Calculated properties

* trigonal Al1 In3 P2 Sb2 in P3m1, trigonal, lattice fixed to that of Ga₃AlP₂Sb₂: HSE06 (remark: without LO-TO splitting) top zone-centre optical mode 497 cm⁻¹
* K2RhO2F in P-3m1: r²SCAN (remark: without LO-TO splitting) top zone-centre optical mode 513 cm⁻¹
* tetragonal Nb1 Ta3 in P4/mmm, tetragonal: LDA (remark: without LO-TO splitting) top zone-centre optical mode 197 cm⁻¹
* MgZn2O3 in Imm2: GGA-PBEsol (remark: without LO-TO splitting) top zone-centre optical mode 534 cm⁻¹
* trigonal Ba1 I1 Lu1 O6 in P312, trigonal, under biaxial strain of +3% in the (0001) plane: HSE06 (remark: without LO-TO splitting) top zone-centre optical mode 700 cm⁻¹
* TiNbCu2 in P4/mmm: GGA-PBEsol (remark: without LO-TO splitting) top zone-centre optical mode 291 cm⁻¹
* wurtzite CdSe in P6₃mc, hexagonal, under biaxial strain of -1.5% in the (0001) plane: GGA-PBEsol (remark: without LO-TO splitting) top zone-centre optical mode 189 cm⁻¹
* tetragonal Al2 Ni1 Pt1 in I4̄m2, tetragonal: GGA-PBEsol (remark: without LO-TO splitting) top zone-centre optical mode 375 cm⁻¹
* trigonal Li1 Na1 Nb2 S4 in P3̄m1, trigonal: optB88-vdW (remark: without LO-TO splitting) top zone-centre optical mode 443 cm⁻¹
* Y3InN in Pm-3m, +2.25% biaxial strain in the (001) plane: PET-OMat-S (machine-learned potential) (remark: without LO-TO splitting) top zone-centre optical mode 417 cm⁻¹
* orthorhombic Sc2 Se3 in Pnma, orthorhombic, under biaxial strain of +1.5% in the (001) plane: r²SCAN (remark: without LO-TO splitting) top zone-centre optical mode 272 cm⁻¹
* Ga3PSb2 in P3m1: GGA-PBEsol (remark: without LO-TO splitting) top zone-centre optical mode 349 cm⁻¹